{"compound": "orthorhombic indium diiodide(001) surface", "space_group": "Pnna, #52", "system": "5.5 Å film", "method": "DFT-HSE06", "ionization energy [eV]": 6.65}
{"compound": "tetragonal Al5BaSc4(101) surface", "space_group": "P4/mmm, #123", "system": "13.6 Å film", "method": "DFT-PBEsol", "surface energy [J/m2]": 1.33}
{"compound": "tetragonal BaCl4Pb", "space_group": "P4/mmm, #123", "method": "DFT-PBEsol", "hole mass (harmonic mean over directions) [m_e]": 1.415, "shear modulus (Hill average) [GPa]": 12.28, "Young's modulus (Hill average) [GPa]": 33.29, "elastic constant C11 [GPa]": 55.20, "elastic constant C12 [GPa]": 34.35}
{"compound": "orthorhombic HfN2TiZr2", "space_group": "Amm2, #38", "method": "MS1", "density of states within about 0.4 eV of the Fermi level [states/eV per atom]": 0.489}